formula & space group & method & result \\
\hline
Fr2Co3S4 & Ibam & r²SCAN & Curie–Weiss temperature -694 K \\
Ba5MgIn4 & P4/mmm & r²SCAN & Ba 5p electron count per atom (filled states) 6.0; centre of gravity of the occupied Ba 5p states with respect to the Fermi energy -14.09 eV; In 5s electron count per atom (filled states) 1.7; centre of gravity of the occupied In 5s states with respect to the Fermi energy -4.99 eV; In 5p electron count per atom (filled states) 2.7; centre of gravity of the occupied In 5p states with respect to the Fermi energy -0.97 eV \\